Computed values

formula	space group	case	theory	lattice constant a [Å]	density [g/cm³]	mean distance to the nearest neighbour [Å]	shortest distance from Co to its first shell of neighbours [Å]	longest distance from Co to its first shell of neighbours [Å]	change in volume [%]
cubic Ti₄Co₇Ge₆	#229	P = 3 GPa	DFT-PBE	7.616	7.818	2.453	2.379	2.381	-1.644